Calculated properties

orthorhombic AgRb₂Sb [No. 63] was studied in HSE06, where its computed energy band gap equals 1.8 eV.

tetragonal AlRbF₄ [No. 127] was studied in r2SCAN+rVV10, where its magnetic moment equals 0.0 μB per atom.

EuAu2InO4 [P2/m] was studied in r2SCAN, where its bulk modulus B equals 122 GPa.

PbFCl-type ZrOS was studied in HSE06, where its computed energy band gap equals 1.6 eV.

hexagonal Ni₆Fe₂MgGe₄ [No. 191] was studied in r2SCAN, where its magnetic moment equals 0.0 μB per atom.

Mg3ZnSe4 [P-43m] was studied in r2SCAN+rVV10, where its heat of formation equals -1.3 eV per atom.

monoclinic AlPO₄ [No. 13] was studied in r2SCAN, where its mass density equals 4.27 g cm⁻³ and its cohesive energy per atom equals 5.61 eV per atom. Experiment gives AlPO4 (berlinite, P3121) a density of 2.62 g/cm³ (calculated from X-ray cell).

Within HSE06, tetragonal BiLuO₂Cl₂ [No. 99] is found to have a computed Eg (direct) of 4.13 eV.